Computed values

compound & space group & system & theory & result \\
\hline
Y$_4$RuNi$_3$ & I4/mmm, no. 139 & I4/mmm site ordering, fraction of unlike pairs = 50% & GGA-PBEsol & density of electronic states g(E) within roughly 0.4 eV on either side of the Fermi level 0.607 states/eV per atom; G$_{VRH}$ 39.22 GPa; modulus of elasticity (Hill average) 104.2 GPa; Γ-point frequency of the computational cell's topmost phonon branch 205.9 cm-1; total energy with respect to the P4/mmm-ordered phase 8.509 meV/atom; Voigt-Reuss-Hill Poisson ratio ν$_{VRH}$ 0.328 \\
HfTaSTe3 & P3m1 & - & r2SCAN+D3(BJ) & volumetric mass density 8.054 g cm⁻³; mean nearest-neighbor separation 2.728 angstrom; lattice parameter a 3.735 angstrom; lattice constant c 13.21 angstrom; Hf-site bond length averaged over the 6 nearest neighbours 2.839 angstrom \\